- K12Hg2AsTe5 (space group R-3m): r²SCAN r2SCAN high-frequency relative permittivity 4.08
- CaLa2Pd2 (space group R-3): r²SCAN formation enthalpy -0.68 eV atom⁻¹
- Sr2Pd12P7 (space group P-3): r²SCAN theoretical bandgap 0.00 eV
- TlYO2 (space group R-3m): r²SCAN V/N 16.9 Å^3/atom